Computed values

Within PET-OMat-S (machine-learned potential), Ag1 Co1 P1 in P4/nmm is found to have a C44 of 24.71 GPa, a νH of 0.398, a vL (polycrystal) of 4.361 km/s, a transverse wave speed cT in a polycrystalline solid of 1.794 km/s and a Debye characteristic temperature from elastic data of 250.2 K. Within HSE06, O7 Sb2 Zn2 in C2/m (remark: without LO-TO splitting) is found to have a highest Γ-point phonon frequency of 932 cm-1. Within HISS, Mn4 Ru1 Ta1 in F-43m ((111) in-plane biaxial strain of -1%) is found to have a calculated E_gap of 0.00 eV. Within rSCAN, CuAgZnGeS4 in I-4 is found to have a calculated lowest direct bandgap of 0.703 eV. La1 Pt1 Sb1 in Cmcm was studied in PBEsol, where its density of electronic states g(E) within roughly 0.4 eV on either side of the Fermi level equals 0.455 states/eV per atom and its maximum zone-centre vibrational frequency of the computational cell equals 199.1 cm-1. Li1 Mg1 O4 V1 in Cmcm was studied in PBEsol, where its maximum zone-centre vibrational frequency of the computational cell equals 905.1 cm-1. B2 N1 P1 in P3m1 was studied in PBEsol, where its lowest zone-center optical phonon frequency (negative if imaginary) equals 266.3 cm-1. Measurements on unstrained NiTi (martensite, P21/m) find a band gap of 0 eV (metallic, no gap). B19′ NiTi (uniaxial [100] strain of +1%) was studied in HISS, where its calculated E_gap equals 0.00 eV. Co2 Sc1 Sn1 in Fm-3m was studied in optB86b-vdW (remark: without LO-TO splitting), where its highest Γ-point phonon frequency equals 261 cm-1. Au1 Mg1 P1 in P4/nmm was studied in PET-OMAD-S (machine-learned potential) (remark: without LO-TO splitting), where its highest Γ-point phonon frequency equals 334 cm-1. Within r2SCAN+rVV10, ordered Hf0.5Ti0.5Fe2 in F-43m (remark: doubtful) is found to have a net magnetization of 1.18 μ_B/atom. Within HSE06, S2 Se3 Te1 Ti3 in P3m1 (strained +3.6% in shear between [11-20] and [1-100]) is found to have a density of electronic states g(E) within roughly 0.2 eV on either side of the Fermi level of 0.209 states/eV per atom.